Computed values

compound  symmetry  system  functional  DOS within ~0.4 eV of EF [states/eV per atom]
Ca₃Mg₇In₄  P1̄, No. 2  Ba_Ca (18-fold site), substituted fraction x = 1/6  DFT-r2SCAN  0.453
orthorhombic MnAl₆  -  Pt_Mn, substituted fraction x = 1/6  DFT (LDA)  0.315
HfZrCGe  P6̄m2, No. 187  Zr_Ge⁰ (next to 6 Hf), 32-atom host supercell  DFT-r2SCAN  0.405
Ga₂SnBi₂  I4/mmm, No. 139  Ag_Bi, substituted fraction x = 1/10  DFT (LDA)  0.476
Ag₅CuSn₂  Fmm2, No. 42  V_Ag⁰ (site 2 of 5), 32-atom host supercell  AM05  0.289
WMo2Al  P42/mmc  -  AM05  0.425
Ta₃W₂Mo  Cmmm, No. 65  -  DFT-HSE06  0.663
WPd₇  I4/mmm, No. 139  Cu_Pd (next to 8 Pd and 4 W), Cu doping level: 14.3%  DFT-HSE06  0.645